[r²SCAN] Ti3VO8 (P1), neutral vanadium self-interstitial, 36-atom supercell: net spin moment of the cell = 8 μB, largest spin moment on one atom = 1.744 μB
[MACE-MPA-0 (machine-learned potential)] elemental ruthenium (Fm-3m), Pt on a lattice site, site fraction 1/27: substitution energy = -0.27 eV